compound; space group; case; theory; lattice thermal conductivity [W/(m K)]; isotopically pure lattice thermal conductivity [W/(m K)]; lattice thermal conductivity in 100 nm grains [W/(m K)]; lattice thermal diffusivity [mm²/s]; isochoric heat capacity [MJ/(m³ K)]; heat capacity weighted anharmonic linewidth percent of frequency
F2 Mn1 Ni1 O2; P2/c, #13; 300 K; r²SCAN+U; 16; 16; 10; 5.0; 3.12; 0.83
O4 Sc1 Ta1; Pnc2, #30; 300 K; DFT-r2SCAN; 9.4; 9.4; 5.8; 3.5; 2.66; 1.6
Bi2TeO6; P21/c; at 300 K; DFT-r2SCAN; 2.9; 3.0; 2.2; 1.5; 1.98; 2.2
ZnGeO₃ ilmenite; -; 300 K; DFT-r2SCAN; 9.4; 9.6; 6.0; 3.0; 3.10; 1.8